First-principles data

Crystal & Symmetry & Case & Method & Remark & Result \\
\hline
Rb2P3 & Fmmm & - & r²SCAN with spin–orbit coupling & The undoped crystal's own electrons and holes change the coefficient by 10 μV/K or more up to 10¹⁸ per cm³ at 900 K, and the second set's often at heavier doping and lower temperature too. Those values hang on the gap, and on giving electrons and holes the same relaxation time. r2SCAN usually makes a gap too narrow. HSE06 gives these bands a gap of 1.35 eV & undoped carriers of each sign (600 K) 5e+15 per cm³; undoped carriers of each sign (900 K) 2.8e+17 per cm³ \\
Ni2O6Sr3 & R-3c & at a temperature of 600 K & r²SCAN+U & - & median free path (heat carriers) 15 nm; median speed (heat carriers) 3.4 km/s; median lifetime (heat carriers) 4.2 ps \\
Sr3FeScO6 & R-3c & - & r²SCAN+U & - & rms displacement at 298 K (Sr, c) 0.075 Å; rms displacement at 298 K (Sr, perpendicular to c) 0.074 Å; rms displacement at 298 K (Fe, c) 0.060 Å; rms displacement at 298 K (Fe, perpendicular to c) 0.070 Å; rms displacement at 298 K (Sc, c) 0.061 Å; rms displacement at 298 K (Sc, perpendicular to c) 0.068 Å \\
CaGa2Mg2N4 & Cm & - & r2SCAN meta-GGA & - & vibrational free energy (50 K) 69 meV/atom; vibrational free energy (100 K) 68 meV/atom; vibrational free energy (200 K) 60 meV/atom; vibrational free energy (298 K) 45 meV/atom; vibrational free energy (600 K) -36 meV/atom; vibrational free energy (1000 K) -198 meV/atom \\
Ba5N6Ti2 & P-1 & - & r2SCAN meta-GGA & - & rms displacement along one axis at 298 K (Ba) 0.101 Å; rms displacement along one axis at 298 K (Ti) 0.076 Å; rms displacement along one axis at 298 K (N) 0.116 Å \\
Ba2Ti6O13 & C2/m & - & r²SCAN+U & - & mean on site force constant (Ba) 87 N/m; mean on site force constant (Ti) 333 N/m; mean on site force constant (O) 190 N/m \\
B2Fe3O6 & Pnnm & - & r²SCAN+U & - & isochoric specific heat at 298 K 0.645 J/(g K) \\
OZn & P3m1 & at a temperature of 300 K & r2SCAN meta-GGA & - & cubic forces at classical thermal displacements percent of harmonic 23; four phonon percent of heat carrying phonons scattering 14; tunnelling percent of conductivity 2 \\